Computed values

Calculations on Hf substituting for one Si atom at a depth of 0.6 Å in Si-terminated C54 TiSi$_{2}$(111) (axes a < b < c) with RPBE on rescaled rev-vdW-DF2 geometries (remark: the same calculation in rev-vdW-DF2 missed its lab check on pure metals; the clean surface is partly reconstructed) yield an E$_{f}$(Hf_Si) with respect to solid Hf and Si of 1.55 eV and an impurity segregation energy, E(this site) − E(same site type 4.4 Å deep) of 0.33 eV.